DFT results

Within HSE06, LiSnBr3 (11-20) (R3c) (t_film = 14.4 Å) is found to have a VBM depth below vacuum of 6.9 eV.
Na2BaSiSe4 (100) (I-42m) (t_film = 3.7 Å) was studied in AM05, where its VBM depth below vacuum equals 5.1 eV.
Within r2SCAN+rVV10, the (11-20) surface of KNaCd2Sb2 (P-3m1) (9.6 Å film) is found to have a VBM depth below vacuum of 3.9 eV.
BaLaCuS3 (010) (P2_1/m) (t_film = 8.1 Å) was studied in PBEsol, where its VBM depth below vacuum equals 4.3 eV.
Within vdW-DF-C09, BaAg2SnS2Se2 (100) (C2) (t_film = 8.2 Å) is found to have a VBM depth below vacuum of 5.3 eV.
Within r²SCAN, ordered Mg0.2Cd0.4Hg0.4Te (11-20) (R3m) (t_film = 9.2 Å) is found to have a VBM depth below vacuum of 5.5 eV.
orthorhombic yttrium nickelate (100) (t_film = 8.2 Å) was studied in HSE06, where its VBM depth below vacuum equals 6.7 eV.
Within HSEsol, RbAg2Cl3 (100) (Immm) (t_film = 8.5 Å) is found to have a VBM depth below vacuum of 6.3 eV.
Within sX-LDA, LaAuAsH (11-20) (P3m1) (t_film = 6.5 Å) is found to have a VBM depth below vacuum of 4.6 eV.
Within LDA, a two-dimensional structure of BiSbSe3 (Pmn2_1) (3-layer stack) (remark: doubtful) is found to have a VBM depth below vacuum of 5.2 eV.
Within PBEsol+D3, ordered In0.2Ga0.8As0.8Sb0.2 (100) (Imm2) (t_film = 8.3 Å) is found to have a VBM depth below vacuum of 4.7 eV.
Sr3AsBi (100) (Pmmn) (t_film = 4.8 Å) was studied in r2SCAN+SOC, where its VBM depth below vacuum equals 2.8 eV.
A (100)-oriented film of BaZnTiSe4 (≈12-Å-thick layer with the outermost Se substituted by S, indices in the ordered crystal's lattice basis) was studied in PBEsol, where its VBM depth below vacuum equals 5.8 eV.
Within PBEsol, BeCdSSe (11-20) (P3m1) (t_film = 13.3 Å) is found to have a VBM depth below vacuum of 5.2 eV.
Within rSCAN, AcZnAsO (100) (P4/nmm) (t_film = 8.3 Å) is found to have a VBM depth below vacuum of 3.8 eV.
The (110) surface of PbSn2SSe2 (I4/mmm) (14.8 Å film) was studied in vdW-DF3-opt1, where its VBM depth below vacuum equals 4.1 eV.
tetragonal zircon bismuth vanadate (100) (t_film = 11.0 Å) was studied in r²SCAN, where its VBM depth below vacuum equals 7.7 eV.
Within SCAN, the (001) surface plane of plattnerite (lead dioxide) (t_film = 3.4 Å) is found to have a VBM depth below vacuum of 8.2 eV.
ordered GeS0.5Te0.5 (110) (P2_1/m) (t_film = 9.9 Å) was studied in HSE06, where its VBM depth below vacuum equals 5.4 eV.
The (010) surface of Mg2C3 (C2/m) (9.3 Å film) was studied in HSE06, where its VBM depth below vacuum equals 4.6 eV.
Within BLYP+D3(BJ), CaZnSbH (11-20) (R3m) (t_film = 4.3 Å) is found to have a VBM depth below vacuum of 4.0 eV.
The (11-20) surface of In3Ga2PSb4 (R3m) (8.8 Å film) was studied in mBEEF, where its VBM depth below vacuum equals 5.0 eV.
Within HSE06, Nb substituting for Hf in a sheet of HfS2 (1 in 16) (remark: doubtful) is found to have a VBM depth below vacuum of 6.1 eV.
The (010) surface of Hg2Zn3S2Te3 (Imm2) (6.4 Å film) was studied in MS0, where its VBM depth below vacuum equals 4.8 eV.